First-principles data

MACE-MPA-0 (machine-learned potential) predicts that ZrTi3Si2Ge2 (Pm) has a lowest optical phonon frequency at Γ (imaginary shown as negative) of 124.7 cm^-1.